First-principles data

r²SCAN+rVV10//rev-vdW-DF2 run on loss of one H atom from adsorbed HCHO to the Ru(0001) surface, leaving HCO* and H*, at a CH3 precoverage of 5.9 per nm², A = 1.02 nm² (remark: the same calculation in rev-vdW-DF2 missed its lab check on clean surfaces' barriers; any barrier to entering the layer is left out) finished: ETS relative to the gas-phase reactant = -1.15 eV
rev-vdW-DF2 run on MoO2Br2(a) → MoO2Br(a) + Br(a) on the Mo(321) surface with a preadsorbed hydrogen density of 10.8 atoms/nm², A = 1.11 nm² (remark: this method missed its lab check on clean surfaces' barriers; the layer rearranges into a higher form than its reference, and a lower one may exist) finished: ETS relative to the gas-phase reactant = -4.87 eV